DFT results

Ga2SiS (I-42d) / QSGW / least direct gap by QSGW 2.62 eV
InAl2As3 (Cc) / QSGW / least direct gap by QSGW 2.49 eV
CdAs2 (I4_122) / QSGW / least direct gap by QSGW 1.54 eV